Compound; System; Method; Remark; 0 K thermochemical limit for the reaction [eV]
the gas-phase ion-pair formation e⁻ + MoOCl(OEt) → MoO(OEt)⁺ + Cl⁻ + e⁻; -; CCSD(T)//ωB97X-D3(BJ); "not checked against measurements; some of this molecule's thresholds have a large triples correction"; 8.39
the gas-phase dissociative ionization e⁻ + FeMe2 → FeMe + CH3⁺ + 2 e⁻; -; r2SCAN-D4//ωB97X-D3(BJ); not checked against measurements; 12.42
gas-phase dissociative electron attachment e⁻ + SnMe3(SiH3) → SnMe3 + SiH3⁻; -; r2SCAN-D4//ωB97X-D3(BJ); not checked against measurements; 1.39
reaction AsClBr2(g) + e⁻ → AsClBr⁺(g) + Br⁻(g) + e⁻; -; B2GP-PLYP-D3(BJ)//ωB97X-D3(BJ); not checked against measurements; 7.78
dissociative electron ionisation of isolated Si(CF3) (products: Si, CF3⁺, 2 e⁻); -; CCSD(T)//ωB97X-D3(BJ); not checked against measurements; 11.86
gas-phase electron–CrO2F collision process yielding the CrOF⁺ fragment ion, a neutral O atom and 2 free electrons; -; CCSD(T)//ωB97X-D3(BJ); "not checked against measurements; some of this molecule's thresholds have a large triples correction; spin-contaminated"; 14.12
gas-phase electron-impact dissociative ionization CrO2F + e⁻ → F⁺ + CrO2 + 2e⁻; -; ωB97M-V//ωB97X-D3(BJ); "not checked against measurements; the double hybrid and the other functionals disagree"; 22.21
NH2⁻ + V(NH2)2 fragmentation channel in DEA to gaseous V(NH2)3; -; PBE0-D3(BJ)//ωB97X-D3(BJ); not checked against measurements; 2.81
reaction SiFCl2(g) + e⁻ → SiFCl⁺(g) + Cl⁻(g) + e⁻; -; B2GP-PLYP-D3(BJ)//ωB97X-D3(BJ); not checked against measurements; 9.23
the gas-phase ion-pair formation e⁻ + RhCp(NCMe) → RhCp⁻ + MeCN⁺ + e⁻; NCMe: acetonitrile; r2SCAN-D4//ωB97X-D3(BJ); not checked against measurements; 12.27
gas-phase dissociative ionization e⁻ + PCl2(SMe) → PCl(SMe)⁺ + Cl + 2 e⁻; -; PBE0-D3(BJ)//ωB97X-D3(BJ); not checked against measurements; 10.84
the gas-phase dissociative ionization e⁻ + SeMe(iPr) → Se(iPr) + CH3⁺ + 2 e⁻; -; CCSD(T)//ωB97X-D3(BJ); not checked against measurements; 12.45